Computed values

Compound; Space group; System; Functional; Remark; Largest displacement of a host atom [angstrom]
SnGeSe2; P21/c; neutral O interstitial, 32-atom cell; r²SCAN+rVV10; -; 1.098
monoclinic barium carbonate; -; neutral Cu interstitial defect, simulation box of 40 atoms; hybrid DFT (HSE06); -; 0.297
Ga1 In1 Mg1 O4; R3m, rhombohedral; neutral H interstitial defect, simulation box of 28 atoms; DFT (r2SCAN); -; 0.431
double perovskite Ca2OsInO6; -; neutral O vacancy (next to 1 Os), simulation box of 40 atoms; DFT (r2SCAN); not the ground state; 0.597
Co1 Cr1 Fe1 O4; Imma, orthorhombic; neutral H interstitial defect, simulation box of 28 atoms; DFT (r2SCAN); not the ground state; 0.953
Al3 As5 Ga1 In1; Cm, monoclinic; neutral Cu interstitial defect, simulation box of 30 atoms; DFT (r2SCAN); -; 0.094
C1 Ge1 Si1 Sn1; I212121, orthorhombic; neutral Ge-on-Sn antisite defect, simulation box of 32 atoms; hybrid DFT (HSE06); -; 0.148
fluorite plutonia; -; neutral Li interstitial defect, simulation box of 24 atoms; DFT (PBEsol); -; 0.056
B1 Ca1 Pt3; P-6m2, hexagonal; neutral N interstitial defect, simulation box of 30 atoms; DFT (r2SCAN); -; 0.476
Ca1 Co1 F5; C2/c, monoclinic; neutral interstitial Co, simulation box of 28 atoms; DFT (r2SCAN); not the ground state; 0.349
C1 N3 Nb4 Ta4; P3m1, trigonal; neutral interstitial C, simulation box of 48 atoms; DFT (r2SCAN); -; 2.434
B2 La5 N4 O2; P-1, triclinic; neutral B vacancy, simulation box of 26 atoms; DFT (r2SCAN); -; 0.380
Pd12CuSn6; R-3; neutral N interstitial, 38-atom cell; DFT (r2SCAN); -; 0.212
Al3 In1 P4; Cm, monoclinic; neutral H interstitial defect, simulation box of 48 atoms; DFT (r2SCAN); -; 0.581
C1 Ge7 Si8; Cm, monoclinic; neutral Si vacancy (site 5 of 6), simulation box of 32 atoms; DFT (r2SCAN); -; 0.380
Al4 Ga2 N3 P3; Cm, monoclinic; neutral Al vacancy (site 2 of 4), simulation box of 48 atoms; DFT (r2SCAN); -; 0.720